DFT-HSE06 gives tetragonal LaHfIr₂ (P4/mmm) a θ_D from elastic constants of 246.5 K.